Simulation summary

According to DFT-r2SCAN, CCe2ClN3 [No. 65] (temp. 300 K) has a cubic anharmonicity of the forces at classical thermal amplitudes as a percentage of the harmonic term of 16, a Γ_4ph as a percentage of Γ_total for heat-carrying phonons of 16 and a coherence contribution to lattice thermal conductivity in percent of 5.

At the DFT-r2SCAN level, Ac3CsF10 [No. 225] shows an E_form of -4.3 eV/atom.

According to r2SCAN with spin–orbit coupling, Cu2O (red copper oxide) [No. 74] (remark: The undoped crystal's own electrons and holes change the coefficient by 10 μV/K or more up to 10²⁰ per cm³ at 300 K, up to 10²¹ at 600 K and up to 10²¹ at 900 K, and the second set's often at heavier doping and lower temperature too. Those values, of which some even have their sign reversed, hang on the overlap, and on giving electrons and holes the same relaxation time. r2SCAN can close a real gap. HSE06 gives these bands a gap of 0.80 eV) has an undoped electrical conductivity over relaxation time along the c axis at room temperature of 0.37 ×10¹⁸ per Ω m s, an undoped electrical conductivity over relaxation time along the c axis at 600 K of 1.1 ×10¹⁸ per Ω m s and an undoped electrical conductivity over relaxation time along the c axis at 900 K of 2.3 ×10¹⁸ per Ω m s.

At the DFT-r2SCAN level, langasite-type calcium tantalum aluminum silicate shows a powder SHG coefficient of 0.56 pm/V, a max. d_SHG (all polarizations parallel) of 0.81 pm/V and a nonlinear optical Miller delta δ_M of 0.062 pm/V.